{"compound": "SrAuIn", "space_group": "Pnma, orthorhombic", "system": "(100) surface plane, slab thickness = 7.7 Å", "method": "HSE12s", "workfunction [eV]": 3.62}
{"compound": "Mg2Pd5Al", "space_group": "Pbam, orthorhombic", "system": "(100) surface plane, slab thickness = 13.5 Å", "method": "vdW-DF2", "near-Fermi-level density of states (DOS, window half-width ≈ 0.2 eV) [states/eV per atom]": 0.320}
{"compound": "ZrHf2Se6", "space_group": "P-31m, trigonal", "method": "MN12-SX", "m_h* (harmonic average over directions) [m0]": 0.568}
{"compound": "Ga2SeSTe", "space_group": "Cc, monoclinic", "method": "GLLB-SC", "electron effective mass [m0]": 0.42}
{"compound": "tristrontium diarsenide", "space_group": "Immm, orthorhombic", "method": "HISS", "electron effective mass [m0]": 0.22}
{"compound": "SrRh2Ga2", "space_group": "Fddd, orthorhombic", "system": "(010) surface plane, slab thickness = 10.5 Å", "method": "DFT-r2SCAN", "mean nearest-neighbor separation [Å]": 2.579, "distance between the top and bottom atomic planes of the slab [Å]": 9.073, "smallest interatomic separation [Å]": 2.407}
{"compound": "WMo2O6", "space_group": "P42/mnm", "method": "PBEsol+DMFT", "maximum long-time d-shell magnetic moment in the paramagnetic phase [μ_B]": 0.222, "maximum equal-time d-shell moment [μ_B]": 1.662, "m*/m_band": 1.181}
{"compound": "D022 vanadium trialuminide", "space_group": "I4/mmm, tetragonal", "system": "As at the vanadium position (As_V), 1 of 9 replaced", "method": "r²SCAN+SOC", "near-Fermi-level density of states (DOS, window half-width ≈ 0.4 eV) [states/eV per atom]": 0.311}
{"compound": "Mg2Cd2ZnS5", "space_group": "Imm2, orthorhombic", "system": "(100) surface plane, slab thickness = 6.0 Å", "method": "r²SCAN+D3(BJ)-ATM", "ionisation energy [eV]": 6.10}
{"compound": "Ti2Pd2GaSb", "space_group": "I-42d", "system": "(110) surface, 6.4 Å film", "method": "DFT-PBEsol", "mean nearest-neighbor separation [Å]": 2.527, "distance between the top and bottom atomic planes of the slab [Å]": 4.701, "smallest interatomic separation [Å]": 2.473}
{"compound": "TiAl", "space_group": "I41/amd", "system": "(001) surface, 13.1 Å film", "method": "DFT-r2SCAN", "E_surf [J/m²]": 1.76}
{"compound": "MoPd2", "space_group": "I4/mmm", "system": "Cu substituting for Pd, 1 in 18", "method": "HISS", "near-Fermi-level density of states (DOS, window half-width ≈ 0.4 eV) [states/eV per atom]": 0.539}
{"compound": "BaCu2HfSe4", "space_group": "I222, orthorhombic", "system": "(001) surface plane, slab thickness = 12.7 Å", "method": "DFT-HSE06", "electron affinity [eV]": 3.12}
{"compound": "Mn2SSe2", "space_group": "R-3m", "system": "sheet, 2 layers", "method": "HSEsol", "remark": "doubtful: this k-mesh is coarse for a metal", "workfunction [eV]": 5.91}
{"compound": "YRhAl4Ge2", "space_group": "R-3m", "system": "neutral Rh-on-Ge antisite, 32-atom cell, from the pure elements", "method": "r²SCAN+SOC", "defect formation enthalpy ΔH_f [eV]": 0.36}
{"compound": "Hf3Co2Ga4", "space_group": "P3, trigonal", "method": "MS0", "near-Fermi-level density of states (DOS, window half-width ≈ 0.4 eV) [states/eV per atom]": 0.480}
{"compound": "Ag8In", "space_group": "I4/mmm, tetragonal", "system": "(100) surface plane, slab thickness = 13.0 Å", "method": "r²SCAN+D3(BJ)-ATM", "E_surf [J/m²]": 1.23}
{"compound": "CaIrFeGe2", "space_group": "I-4m2, tetragonal", "system": "(100) surface plane, slab thickness = 8.1 Å", "method": "DFT-PBEsol", "mean nearest-neighbor separation [Å]": 2.506, "distance between the top and bottom atomic planes of the slab [Å]": 6.664, "smallest interatomic separation [Å]": 2.367}
{"compound": "CdHg4Se2Te3", "space_group": "F222, orthorhombic", "system": "Bi at the Te position (Bi_Te) (next to 4 Hg), 1 of 9 replaced", "method": "PET-OMat-S (machine-learned potential)", "ΔE_sub [eV]": 1.05}
{"compound": "HfPt2", "space_group": "I4/mmm, tetragonal", "system": "(101) surface plane, slab thickness = 12.7 Å", "method": "DFT-r2SCAN", "near-Fermi-level density of states (DOS, window half-width ≈ 0.2 eV) [states/eV per atom]": 0.423}
{"compound": "CsTlTe", "space_group": "P3m1, trigonal", "system": "(11-20) surface plane, slab thickness = 9.9 Å", "method": "DFT-HSE06", "electron affinity [eV]": 1.75}
{"compound": "Nb2WVS8", "space_group": "Pmm2, orthorhombic", "system": "neutral vanadium antisite on the Nb site (site 1 of 2), supercell size: 24 atoms", "method": "rVV10", "avg. 1NN radial relaxation around the defect (+ outward, − inward) [Å]": -0.064, "largest displacement of a host atom [Å]": 0.066}
{"compound": "Hg2Zn2SeTe3", "space_group": "R3m, rhombohedral", "system": "Cl at the Se position (Cl_Se), 1 of 4 replaced", "method": "DFT-r2SCAN", "computed HOMO-LUMO energy gap ΔE_HL [eV]": 0.000}
{"compound": "Al5P2AsSb2", "space_group": "R3m", "system": "(11-20) surface, 8.2 Å film", "method": "DFT-HSE06", "computed minimum direct band gap [eV]": 1.769}